Calculated properties

According to DFT (PBE), the point defect Ti_Bi in a sheet of bismuth(III) bromide (BiBr₃) (doped with 12.5% titanium) has an electron work function of 5.01 eV.
At the optB86b-vdW level, the Ni₂GeSi(010) surface (No. 26) (16.9 Å slab) shows an electron work function of 4.54 eV.